{"formula": "α-cristobalite SiO2(101) with 4.9 single silanols per nm²", "case": "reaction O-Fe(C5H5)* + N2H4 → O-Fe(NHNH2)* + CpH (co-reactant's ligand exchange; following O-H* + FeCp2 → O-Fe(C5H5)* + CpH; the grafted Fe is bonded to one O and one OH of the surface), 1.63 nm² cell", "xc": "rev-vdW-DF2//r2SCAN+rVV10", "remark": "r2SCAN+rVV10 missed its lab check on barriers; a lower path may exist", "activation barrier (from the adsorbed state) [eV]": 1.32, "transition-state energy (relative to the separated reactants) [eV]": 0.26, "reverse barrier (from the adsorbed products) [eV]": 0.77, "overall barrier (largest rise from any state to a later one, desorption included) [eV]": 1.66}